Computed values

Ga5AlPN5 (Cm) by SevenNet-l3i5 (machine-learned potential) => energy of formation -0.46 eV per atom